[DFT-HSE06] Bi5Fe2O12 in P-1, #2, sulfur on the oxygen site (SO) (site 3 of 4), 1 in every 24 substituted (remark: not the ground state; doubtful: it includes the strain energy of another functional's geometry): substitution energy = 1.6 eV
[DFT-r2SCAN] Pb5Mg2S5Se2 in Cm, #8, tellurium on the sulfur site (TeS) (site 5 of 5), 1 in every 15 substituted: substitution energy = 0.9 eV